{"formula": "FeTeS (100)", "sg": "Pmn2₁", "case": "7.2 Å thick film", "xc": "revTPSS", "remark": "doubtful", "ionization energy [eV]": 4.78}
{"formula": "BaPbSn2F8", "case": "sheet", "xc": "PBEsol", "ionization energy [eV]": 5.99}
{"formula": "CdZnS2", "sg": "P3m1", "case": "(11-20) surface, 8.0 Å film", "xc": "PBEsol", "ionization energy [eV]": 6.16}
{"formula": "barium zirconium oxide (100)", "sg": "I4/mcm", "case": "11.9 Å thick film", "xc": "PBE0@PBE", "ionization energy [eV]": 7.44}
{"formula": "ordered InTe₀.₅Se₀.₅", "sg": "R3m", "case": "nanosheet, layer count 1", "xc": "PBE+D3(BJ)", "remark": "doubtful", "ionization energy [eV]": 5.59}
{"formula": "columbite-type tin(IV) oxide (001)", "case": "5.2 Å thick film", "xc": "LDA", "ionization energy [eV]": 7.75, "lab value": "SnO2 (P42/mnm): ionisation energy = 8.6 eV"}
{"formula": "ordered Cd₀.₅Zn₀.₅O (010)", "sg": "Pmc2₁", "case": "18.2 Å thick film", "xc": "HSE06@PBE", "ionization energy [eV]": 6.87}
{"formula": "boron nitride", "sg": "P-6m2", "case": "nanosheet, 2 monolayers", "xc": "rev-vdW-DF2", "remark": "doubtful", "ionization energy [eV]": 6.04}
{"formula": "In₈Te₂Se₅S", "sg": "Pm", "case": "nanosheet, 2 monolayers", "xc": "PBEsol+D3(BJ)", "remark": "doubtful", "ionization energy [eV]": 5.49}
{"formula": "ordered Sn₀.₅Ge₀.₅ (11-20)", "sg": "R-3m", "case": "4.3 Å layer with hydrogen surface passivation", "xc": "LDA", "ionization energy [eV]": 5.08}
{"formula": "scheelite-type SrMoO4", "sg": "I41/a", "case": "(001) surface, 9.1 Å film", "xc": "PBE", "ionization energy [eV]": 7.19}
{"formula": "PbSnS₂ (11-20)", "sg": "R-3m", "case": "4.2 Å thick film", "xc": "PBE", "ionization energy [eV]": 4.75}